We ran r2SCAN on CrB-type GeY and found that its resistivity at 300 K of a square wire 8 nm wide in r2SCAN is 20.3 μΩ cm. We ran PBE0 on LiTaOF4 [Imm2] and found that its volume is 14 Å³ per atom. We ran r2SCAN, for the best-conducting or the mean polarisation on Cs2RbCl2 (cesium rubidium chloride) [R-3m] and found that its photon energy at which transitions between bands give an ε2 of 1 for the best-conducting or the mean polarisation is 6.66 eV and its energy of the lowest plasmon for the best-conducting or the mean polarisation is 1.31 eV. We ran r2SCAN on lithium metaborate [Cmc21] and found that its energy above competing phases is 22 meV/atom. We ran r2SCAN on Li2MgCl4 (lithium magnesium chloride) [Pna21] and found that its density is 1.78 g/cm³ and its energy above competing phases is 51 meV/atom. We ran r2SCAN+rVV10 on Tl4SrSe3 (thallium strontium selenide) [I4/mcm] and found that its energy of formation is -0.9 eV per atom. When NaSc4P4 (sodium scandium phosphide) [P4/nmm] is calculated with r2SCAN, the net moment is 0.0 μB per atom. We ran r2SCAN on Ce3Pt3Sb4 (cerium platinum antimonide) [I-43d] and found that its volume is 24 Å³ per atom. When tetragonal sodium tetrathiophosphate [P-421c] is calculated with r2SCAN+rVV10, the energy of formation is -1.1 eV per atom. We ran r2SCAN with independent particles and HSE06's gap, at long wavelengths on LiMg2TcN4 (lithium magnesium technetium nitride) [Cmc21] and found that its long-wave birefringence by independent particles is 0.027 and its long-wave refractive index by independent particles is 2.41. We ran PBEsol on InSnTe [P3m1] and found that its volume is 29 Å³ per atom. When AlF12LiMg2Na4 [P21] is calculated with r2SCAN, of the electrons alone, at long wavelengths, the refractive index is 1.378 and the birefringence is 0.000.